First-principles data

| Crystal | Symmetry | Functional | Remark | Energy of mixing from PtPd3 and PtFe3 in the Pm-3m structure [meV/atom] |
|---|---|---|---|---|
| PdFe2Pt | P4/mmm | HSE06 | doubtful: the cell and its end members may not have kept one structure | -254.8 |
| Pd5FePt2 | I4/mmm | mBEEF | doubtful | -80.96 |